Simulation summary

amorphous InGaZnO4, O atom (bonded to 2 In and 1 Ga; 3.27 Å from the defect) at an O vacancy holding one H (charge +1; as H on metal; the missing O was bonded to 2 In and 1 Zn; nearest metals In at 2.0 Å, In at 2.2 Å, Zn at 2.6 Å, Ga at 3.4 Å and Ga at 3.6 Å) by HSE06 on r2SCAN geometries (remark: such values missed their lab check; a learned potential made the glass; includes a lasting rearrangement of the glass) → electric quadrupole coupling constant C_Q of the O-17 nucleus 4.24 MHz
diamond cubic silicon (Fd-3m), substitutional manganese, μ_tot(q = +1) = 2 μB, μ_tot(q = 0) = 3 μB by DD-r2SCAN + one-dimensional multiphonon theory with HSE06 coupling (remark: may be a broken-symmetry spin state; from an extrapolated curve; such values missed their lab check badly, and real capture can be far faster) → hole capture cross section by direct multiphonon emission at 300 K for the defect in charge state 0 2.9e-15 cm²
Mo_Si in CsCl-type RuSi(110) (Ru/Si termination, site depth 2.1 Å) by rev-vdW-DF2 → height h of Mo above the top atoms of the bare surface -1.96 Å, off-centre displacement of the molybdenum atom 0.14 Å, distance from the molybdenum atom to its nearest ruthenium neighbor 2.44 Å, distance from the molybdenum atom to its nearest silicon neighbor 2.85 Å, partial charge on Mo from Bader analysis 0.90 e, largest atomic displacement in the host lattice 0.13 Å
amorphous 2:1:1 indium-gallium-zinc oxide, In atom (bonded to 6 O; 3.55 Å from the defect) at an O vacancy (charge +2; the missing O was bonded to 1 In and 2 Ga; nearest metals Ga at 2.3 Å, In at 2.5 Å, Ga at 2.6 Å, In at 3.1 Å and In at 3.6 Å) by r²SCAN (remark: not checked against measurements; a learned potential made the glass; without the cell's charged background, about 0.2 eV higher per unit of positive charge; with the core hole its sign may differ) → initial-state ΔBE(In 1s) vs. the In mean in the defect-free film -0.17 eV, In 1s binding energy shift without final-state effects, relative to the same atom in the absence of the defect -0.36 eV
amorphous 3:2:1 indium-gallium-zinc oxide, O atom (bonded to 1 In, 1 Ga and 1 Zn; 3.52 Å from the defect) at interstitial H (charge -1; as a hydroxyl; nearest metals Zn at 2.3 Å, In at 2.5 Å, Ga at 2.6 Å, In at 2.8 Å and In at 3.4 Å) by HSE06 on r2SCAN geometries (remark: such values missed their lab check; a learned potential made the glass; it may ionize in a larger cell; metals trap two of the electrons, and in HSE06 such forms are almost never as stable as charge +1) → electric quadrupole coupling constant C_Q of the O-17 nucleus -5.55 MHz
monoclinic hafnium oxide (P2₁/c), complex formed by oxygen-site nitrogen and hafnium-site silicon, charge 0, spin 1/2, on the O site with 4 Hf at a mean 2.20 Å, about C1 symmetry, nucleus: N with 1 Si at 1.77 Å and 3 Hf at 2.38 to 2.78 Å, part of the defect and with the most spin by HSE06 (remark: this charge is never the stable one) → isotropic ¹⁴N hfcc 25.5 MHz, ¹⁴N anisotropic hyperfine constant b (A∥ = a + 2b) 35.6 MHz, C_Q(¹⁴N) 4.82 MHz, nuclear quadrupole coupling asymmetry η 0.83, spin-up minus spin-down electron count in the atom's Voronoi cell 0.774 electrons, s contribution to the site's PAW-sphere spin magnetisation 0.019 electrons
clean W(110), reaction [C4H12NSi]* + MoCp2H2 → H* + [C4H12NSi]MoH(C5H5)2* (MoCp2H2 = bis(cyclopentadienyl)dihydridomolybdenum) at a full inhibitor layer of bis(dimethylamino)dimethylsilane (bound by SiMe2(NMe2)2 → SiC4H12N* + C2H6N*; 1.3 per nm²), surface cell area 1.48 nm², p = 10 Pa by transition-state theory on rev-vdW-DF2//r2SCAN+rVV10 (remark: not checked against measurements; from a constrained structure, not a true saddle; with estimated vibrations) → log10(k/s⁻¹) from the adsorbed state at 250 °C -13.3
a free-standing (101) film of 8 cation layers cut from polar orthorhombic (Pca21) Hf0.5Zr0.5O2, polar axis c, Hf and Zr in alternate planes, at -3% biaxial strain, with 1 × (OH⁻ added on the positive face and H⁺ added on the negative face) per 35 Å² cell by r2SCAN on r2SCAN+rVV10 geometries (remark: not checked against measurements; rough, as the bare film leaves this phase) → ΔE per surface charge pair added by H₂O uptake, vs. the bare slab (negative if favorable) -2.772 eV